harmonic transition-state theory on r2SCAN+rVV10//rev-vdW-DF2 gives the reaction W(N(CH3)2)2* + H* → W(N(CH3)2)* + HN(CH3)2* on Si-terminated tetragonal WSi2(112) (remark: the same calculation in rev-vdW-DF2 missed its lab check on barriers; only an estimate, as no saddle converged) a log10 of the forward rate constant in s⁻¹ at 200 °C, per site at unit coverages of -2.2, a log10 of the forward rate constant in s⁻¹ at 300 °C, per site at unit coverages of 0.8, a log10 of the forward rate constant in s⁻¹ at 400 °C, per site at unit coverages of 2.9 and a log₁₀(k_−1/s⁻¹), reverse step, per site with θ = 1 for each reacting adsorbate, T = 300 °C of 3.8.

harmonic transition-state theory on r2SCAN+rVV10//rev-vdW-DF2 predicts that the surface step AlH(N(CH3)2)* → AlH* + N(CH3)2* on the Al/Ir-terminated IrAl(110) surface (remark: the same calculation in rev-vdW-DF2 missed its lab check on barriers; a bond is so stretched that an adsorbate may be little more than its pieces; the barrier may be far too high, as the path may not begin at the reactant's lowest pose) has a log10 of the forward rate coefficient in s⁻¹ at 200 °C of -2.2, a log10 of the forward rate coefficient in s⁻¹ at 300 °C of 0.1 and a log10 of the forward rate coefficient in s⁻¹ at 400 °C of 1.8.

harmonic transition-state theory on optB88-vdW//rev-vdW-DF2 gives scission of surface-bound CHNH2 into surface-bound NH2 and CH on Co(0001) (remark: the same calculation in rev-vdW-DF2 missed its lab check on barriers) a log10 of the forward rate coefficient in s⁻¹ at 200 °C of 6.2, a log10 of the forward rate coefficient in s⁻¹ at 300 °C of 7.5, a log10 of the forward rate coefficient in s⁻¹ at 400 °C of 8.4 and a log₁₀(k_−1/s⁻¹), reverse step, per site with θ = 1 for each reacting adsorbate, T = 300 °C of 1.9.

harmonic transition-state theory on optB88-vdW//rev-vdW-DF2 gives iodine transfer from adsorbed SiI3N(C(CH3)(NCH3))(CH3) to the Co/Si-terminated CoSi(100) surface leaving adsorbed SiI2N(C(CH3)(NCH3))(CH3) (remark: the same calculation in rev-vdW-DF2 missed its lab check on barriers; a lower, chelated state may have been missed; the saddle is mainly another motion than the bond's breaking) a log10 of the forward rate coefficient in s⁻¹ at 200 °C of 13.0, a log10 of the forward rate coefficient in s⁻¹ at 300 °C of 13.1 and a log10 of the forward rate coefficient in s⁻¹ at 400 °C of 13.1.